Calculated properties

DFT-r2SCAN predicts that TaVFe4Ga2 (I4/mmm) has a DOS within ~0.2 eV of EF of 0.123 states/eV per atom.
SevenNet-l3i5 (machine-learned potential) gives BeZn3S3Se (R3m) a lowest ω_opt(Γ) (< 0 if imaginary) of 50.30 cm^-1.
DFT-r2SCAN predicts that Mn2CoAl (F-43m) (shear strain of +3% between the [110] and [001] directions) has a calculated bandgap of 0.00 eV.
rVV10 gives ZrNb3S8 (P-3m1) a C33 of 53.85 GPa, a C44 of 14.58 GPa and a νH of 0.230.
DFT-HSE06 gives Tl2BiOF5 (I4mm) (remark: doubtful: two programs disagree under PBEsol) a calculated bandgap of 3.66 eV.
r²SCAN+SOC predicts that AuLi (P213) (on the lattice of AuZn) has a calculated bandgap of 0.00 eV.
DFT-r2SCAN predicts that Ir7Cu (Fm-3m) has a density of 20.92 g/cm3, a mean nearest-neighbor separation of 2.704 Å, a cell length a of 7.648 Å and an avg. NN distance at the Ir site (12 neighbors) of 2.704 Å.
MACE-MPA-0 (machine-learned potential) gives PtNiCuAl3 (P3m1) (+1.2% uniaxial strain along [1-100]) a strain energy Es of 0.305 meV atom⁻¹ and a uniaxial normal stress (compression negative) of 0.593 GPa.
PET-MAD-S 1.6 (machine-learned potential) predicts that Hf2GaBi3 (P-4m2) (remark: without LO-TO splitting) has a highest Γ-point phonon frequency of 161 cm^-1.
DFT-PBEsol predicts that Cr5FeIr2N2 (I4/mmm) (remark: doubtful: two programs disagree under PBEsol) has a magnetic moment of 0.06 Bohr magnetons per atom.
DFT-PBEsol predicts that Ca2Zn2SiGe (P-6m2) has a ΔEf of -0.52 eV/atom.
DFT-r2SCAN gives LaSO (I4/mmm) a lowest ω_opt(Γ) (< 0 if imaginary) of 85.47 cm^-1, an average κL at 300 K of 9.185 W m⁻¹ K⁻¹, a κL (⊥ c, 300 K) of 12.03 W m⁻¹ K⁻¹, a lattice thermal conductivity in the c direction at 300 K of 3.490 W m⁻¹ K⁻¹ and an isotopically pure lattice thermal conductivity κ_pure at 300 K, averaged over x, y and z of 9.225 W m⁻¹ K⁻¹.
DFT (LDA) predicts that Ti5Si (Cmmm) (remark: doubtful: it relaxed to a cell whose proportions differ from the given one's by over 8%) has an atomic volume of 15.1 Å³/atom.
RPA@r²SCAN predicts that Ta2GaB (R3m) has a ΔEf of -0.50 eV/atom.
DFT-HSE06 gives In2GaNSb2 (P3m1) ((11-20) in-plane biaxial strain of -1.5%) a DOS within ~0.2 eV of EF of 0.122 states/eV per atom.
HSE06+D3(BJ) gives SnPtS2Te2 (P3m1) ((0001) in-plane biaxial strain of +2%) an atomic volume of 23.5 Å³/atom.
HISS predicts that Ge2Si5C (Pmm2) (remark: doubtful) has a calculated bandgap of 0.60 eV.
LDA+U gives Li2GaAlO4 (I-4) an atomic volume of 10.0 Å³/atom.
DFT-PBEsol gives LaPdGe2Si (I4mm) an atomic volume of 19.1 Å³/atom.
optB88-vdW predicts that Ag2Al (P-62m) has a DOS within ~0.2 eV of EF of 0.304 states/eV per atom.
DFT (LDA) gives NaNbS3 (R-3) a calculated bandgap of 1.21 eV.
DFT-PBEsol predicts that BaFe2PAs (I4mm) (remark: without LO-TO splitting) has a highest Γ-point phonon frequency of 420 cm^-1.
DFT-HSE06 predicts that BaCa2Mg (Fm-3m) has a bulk modulus K of 16 GPa.
PET-OMAD-S+D3(BJ) (machine-learned potential) predicts that Ca2AsPS6 (R3) has a ΔEf of -1.05 eV/atom.